With HSE, we obtain for Zn substituting for Cu in delafossite CuFeO2 (R-3m) (25% Zn) a total magnetization of the cell of 19 μ_B and a maximum local spin moment of 4.195 μ_B.
Calculations on a substitutional Cr impurity at the Ag site in delafossite silver aluminate (#166) (7.69% Cr-doped) with AM05 yield a total magnetization of the cell of 5 μ_B and a maximum local spin moment of 4.088 μ_B.
Calculations on Na substituting for Nb in Sr2AlNbO6 (Fm-3m) (1 in 4) with LDA (remark: doubtful: the moment doesn't fit the electron count, so bands are partly filled on this k-mesh) yield a total magnetization of the cell of 2.995 μ_B and a maximum local spin moment of 0.259 μ_B.
Calculations on Rh substituting for Ni in BaCo3NiO8 (R-3m) (1 in 4) with GGA-PBEsol yield a total magnetization of the cell of 5 μ_B and a maximum local spin moment of 0.360 μ_B.
Calculations on a substitutional Pt impurity at the Ni site (site 1 of 2) in Ni4 O8 Sr1 (#166) (substituted fraction x = 1/8) with PBEsol+U yield a total magnetization of the cell of 4 μ_B and a maximum local spin moment of 1.733 μ_B.
With GGA-PBEsol, we obtain for a substitutional S impurity at the Br site (site 2 of 5) in Br9 Cs1 Hf2 (#13) (substituted fraction x = 1/36) a total magnetization of the cell of 1 μ_B and a maximum local spin moment of 0.520 μ_B.
Calculations on C substituting for N (site 3 of 4) in Sc6InN7 (I4/mmm) (14.3% C) with SCAN+rVV10 (remark: doubtful) yield a total magnetization of the cell of 0.308 μ_B and a maximum local spin moment of 0.079 μ_B.
With LDA, we obtain for a neutral Cl-site vacancy (2-fold site) in As1 Br1 Cd3 Cl2 (#6) (28 atoms/cell) (remark: doubtful: a missing or small moment may come from starting with too little spin, or none) a total magnetization of the cell of 0.000 μ_B and a maximum local spin moment of 0.000 μ_B.
With r2SCAN+rVV10, we obtain for a substitutional Al impurity at the Si site in Mn2 Si1 W1 (#123) (substituted fraction x = 1/8) (remark: doubtful) a total magnetization of the cell of 0.000 μ_B and a maximum local spin moment of 0.000 μ_B.
With r²SCAN, we obtain for a substitutional Cl impurity at the F site (site 1 of 5) in F11 Hf2 Na1 V1 (#12) (substituted fraction x = 1/22) a total magnetization of the cell of 6 μ_B and a maximum local spin moment of 2.423 μ_B.
Calculations on a neutral Co-site vacancy in Co1 La1 N3 (#2) (30 atoms/cell) with GGA-PBEsol yield a total magnetization of the cell of 1 μ_B and a maximum local spin moment of 0.779 μ_B.
Calculations on a neutral Li-on-Si antisite defect in H6 Li1 Na1 Si1 (#149) (72 atoms/cell) with HSE (remark: doubtful) yield a total magnetization of the cell of 0.000 μ_B and a maximum local spin moment of 0.000 μ_B.
Calculations on a substitutional Ir impurity at the Zn site (site 4 of 4) in 8H-zinc sulphide (substituted fraction x = 1/24) with r²SCAN yield a total magnetization of the cell of 3 μ_B and a maximum local spin moment of 1.544 μ_B.
With r²SCAN, we obtain for a substitutional Mn impurity at the Ni site in nickel(II) oxide (#166) (substituted fraction x = 1/14) a total magnetization of the cell of 3 μ_B and a maximum local spin moment of 4.229 μ_B.
With GGA-PBEsol, we obtain for a neutral At self-interstitial in At1 Cl5 La2 (#6) (32 atoms/cell) a total magnetization of the cell of 1 μ_B and a maximum local spin moment of 0.431 μ_B.
With r²SCAN, we obtain for Ga substituting for Cd in CdSnZn2Te4 (I-4) (1 in 4) (remark: doubtful) a total magnetization of the cell of 0.500 μ_B and a maximum local spin moment of 0.122 μ_B.
With GGA-PBEsol, we obtain for a neutral Ga vacancy (site 2 of 2) in In3Ga2AlP6 (Pm) (24-atom cell) (remark: doubtful: the moment doesn't fit the electron count, so bands are partly filled on this k-mesh) a total magnetization of the cell of 0.806 μ_B and a maximum local spin moment of 0.124 μ_B.
With DSH, we obtain for a neutral N vacancy in InAl2NP2 (I-4m2) (30-atom cell) (remark: doubtful) a total magnetization of the cell of 0.250 μ_B and a maximum local spin moment of 0.011 μ_B.
With GGA-PBEsol, we obtain for a neutral interstitial H atom in C6 Mn2 N6 Ru1 (#162) (30 atoms/cell) a total magnetization of the cell of 1 μ_B and a maximum local spin moment of 4.204 μ_B.
With r²SCAN, we obtain for a substitutional Cu impurity at the Zn site in Na1 Rb1 S2 Zn1 (#15) (substituted fraction x = 1/6) a total magnetization of the cell of 1 μ_B and a maximum local spin moment of 0.428 μ_B.
Calculations on a neutral Sb-site vacancy in Ag2 Ba1 Sb2 Sr1 (#164) (24 atoms/cell) with B1WC (remark: doubtful) yield a total magnetization of the cell of 0.500 μ_B and a maximum local spin moment of 0.029 μ_B.
With PBEsol+U, we obtain for a substitutional Cr impurity at the Ga site in alpha-silver gallium oxide (substituted fraction x = 1/7) a total magnetization of the cell of 3 μ_B and a maximum local spin moment of 2.917 μ_B.
Calculations on a neutral Ba-on-K antisite defect in Ba1 K2 Mn1 O8 V2 (#164) (28 atoms/cell) with GGA-PBEsol yield a total magnetization of the cell of 9 μ_B and a maximum local spin moment of 4.033 μ_B.
Calculations on a substitutional Mo impurity at the Sb site in B2 K1 O6 Sb1 (#148) (substituted fraction x = 1/4) with r²SCAN yield a total magnetization of the cell of 1 μ_B and a maximum local spin moment of 0.632 μ_B.